Calculations on a Si dangling bond (backed by two Si and one Ge) with added H near the interface of HfO2/SiO2 on Si0.5Ge0.5(001) strained to Si (0.6 Å into the Si0.5Ge0.5 from interface 4, lower (001) face of Si0.5Ge0.5 against SiO2) with hybrid DFT (HSE06) (remark: one site in one model; a lower structure may be missing; includes a wider rearrangement of the stack; this method missed its lab check) yield a binding energy (positive if bound) relative to interstitial H 6.7 Å into the Si0.5Ge0.5 (Fermi level at the VBM of Si0.5Ge0.5) of 2.25 eV.